Calculated properties

Zn2PdZr2 in C2/m, #12 by r2SCAN -> density of states at the Fermi level 0.76 per eV per atom
InZr4 in Imma, #74 by r2SCAN -> density of states at the Fermi level 1.19 per eV per atom
Sn3Pd2Mg3 in Cmcm, #63 by r2SCAN -> density of states at the Fermi level 0.43 per eV per atom
ZnAgBa2N in P21/m, #11 by r2SCAN+rVV10 -> density of states at the Fermi level 0.53 per eV per atom
L12 Ir3Ti in Pm-3m, #221 by r2SCAN -> density of states at the Fermi level 0.67 per eV per atom
Na3Zn2O4 in Pnnm by r2SCAN -> density of states at the Fermi level 0.40 per eV per atom
SnNiMg in P4/nmm, #129 by r2SCAN -> density of states at the Fermi level 0.57 per eV per atom
Ni2Ta3Hf in Fmm2, #42 by r2SCAN -> density of states at the Fermi level 0.99 per eV per atom
AlZn3La4 in R-3m, #166 by r2SCAN -> density of states at the Fermi level 1.06 per eV per atom
Zn2Co3Ti in Cmmm, #65 by r2SCAN -> density of states at the Fermi level 0.29 per eV per atom
NiZrP in P63/mmc, #194 by r2SCAN -> density of states at the Fermi level 0.56 per eV per atom
ZnCuPdZr in F-43m, #216 by r2SCAN -> density of states at the Fermi level 0.70 per eV per atom